{"formula": "(0 1 0) TlInTiF₆ surface", "sg": "Cm", "case": "6.0 Å thick", "xc": "HISS", "theoretical electronic band gap [eV]": 3.95}
{"formula": "Sc6RuP2", "sg": "P-62m", "case": "(10-10) surface, 6.2 Å film", "xc": "HSE", "theoretical electronic band gap [eV]": 0.00}
{"formula": "(1 1 0) Sc₄RuPd₃ surface", "sg": "P4/mmm", "case": "11.3 Å thick", "xc": "HSE", "theoretical electronic band gap [eV]": 0.00}
{"formula": "(112̄0) Ni₂CuAl₅ surface", "sg": "R3m", "case": "6.9 Å thick", "xc": "OFR2", "theoretical electronic band gap [eV]": 0.00}
{"formula": "(1 1 0) Pd₂AuBi surface", "sg": "Fm3̄m", "case": "9.3 Å thick", "xc": "HSE", "theoretical electronic band gap [eV]": 0.00}
{"formula": "ScFe₂SiC", "sg": "Cmcm", "xc": "BLYP", "theoretical electronic band gap [eV]": 0.00}
{"formula": "TaNb2W3", "sg": "P4/mmm", "case": "(110) surface, 6.8 Å film", "xc": "HSE", "theoretical electronic band gap [eV]": 0.00}
{"formula": "Y₂Sc₆AlGaN₁₀", "sg": "C2", "xc": "HSE", "theoretical electronic band gap [eV]": 1.42}
{"formula": "(101̄0) FeAl₆Ge₂ surface", "sg": "P6̄2m", "case": "17.5 Å thick", "xc": "HSE12", "theoretical electronic band gap [eV]": 0.00}
{"formula": "SrYPd₂", "sg": "Pm", "xc": "HSE", "theoretical electronic band gap [eV]": 0.00}
{"formula": "NiCu", "case": "(001) thin film, ca. 12 Å thick, outermost copper exchanged for ruthenium", "xc": "HSE", "theoretical electronic band gap [eV]": 0.00}
{"formula": "Y2MnGa3", "sg": "P63/mmc", "case": "(10-10) surface, 9.5 Å film", "xc": "HSEsol", "theoretical electronic band gap [eV]": 0.00}